crystal; system; theory; remark; solution energy (taking up bixbyite Sc2O3 and giving off monoclinic HfO2) [eV per Sc]
a free-standing (101) film of 6 cation layers cut from tetragonal (P42/nmc) HfO2; indexed on a 3.6 × 3.6 × 5.2 Å cell, bare, doped with 2 Sc for Hf and 1 O vacancy per 45 Å² cell, dopants in the second cation layer; one-shot HSE06 on r2SCAN+rVV10 orbitals and geometries; "not checked against measurements; the doped film is only metastable"; -0.219